Calculated properties

compound	symmetry	theory	result
RbMnSeCl₆	P1, No. 1	r2SCAN+U+rVV10	effective electron mass at 3° to the [110] direction 1.8 mₑ; effective electron mass at 25° to the [101̄] direction 8.7 mₑ; effective electron mass at 15° to the [11̄1] direction 27 mₑ
La₃HfAs₄	Cmmm, No. 65	r2SCAN+rVV10	unscreened Drude plasma frequency ħω_p 3.49 eV; lowest plasmon energy 0.93 eV; width of the transparency window above the plasmon 0.16 eV; solar absorptance of an opaque sample 62 %; daylight transmission at 10 nm thickness 38 %; hyperbolic bandwidth 0.00 eV
Ru₅Rh₇	Cmmm, No. 65	DFT-r2SCAN	L* (CIELAB colour) 92; CIELAB a* (+ red, − green) 0.00; color parameter b* 2; CIELAB chroma 2
Y₆Ag₅In	Cmmm, No. 65	DFT-r2SCAN	reflectivity (450 nm) 35 %; reflectivity (550 nm) 44 %; reflectivity (633 nm) 47 %; reflectivity (650 nm) 48 %